Simulation summary

At the vdW-DF3-opt1 level, Cs$_{2}$NaTaSe$_{4}$ (No. 121) shows a bulk modulus of 18 GPa.

At the r2SCAN meta-GGA level, SrMnIrP$_{2}$ (No. 119) shows a bulk modulus of 96 GPa.

At the r2SCAN meta-GGA level, MoPt2-type CrNi$_{2}$ shows a bulk modulus of 258 GPa.

According to PET-OMAD-S (machine-learned potential), CsZnInBr$_{6}$ (No. 149) has a bulk modulus of 15 GPa.

According to DFT (PBEsol), ZrNb$_{2}$CN$_{2}$ (No. 139) has a bulk modulus of 294 GPa.

At the DFT (PBEsol) level, YAg$_{4}$Al (No. 216) shows a bulk modulus of 103 GPa.

At the HSE06 hybrid DFT level, Ti$_{2}$GeN (No. 166) shows a bulk modulus of 179 GPa.

At the PET-MAD-S 1.6 (machine-learned potential) level, BeZnSi$_{2}$Sb$_{4}$ (No. 82) shows a bulk modulus of 59 GPa.

According to SevenNet-0 (machine-learned potential), Ba$_{2}$HfTaO$_{6}$ (No. 225) has a bulk modulus of 155 GPa.

According to PET-OMAD-S (machine-learned potential), AlP (Cmc21) has a bulk modulus of 82 GPa. Experiment gives AlP (F-43m) a bulk modulus of 95 GPa.

At the PET-OMat-S (machine-learned potential) level, ordered In$_{0.5}$AlGa$_{0.5}$PBi (No. 38) shows a bulk modulus of 48 GPa.

At the DFT (PBEsol) level, ordered CaS$_{0.5}$Te$_{0.5}$ (No. 166) shows a bulk modulus of 49 GPa.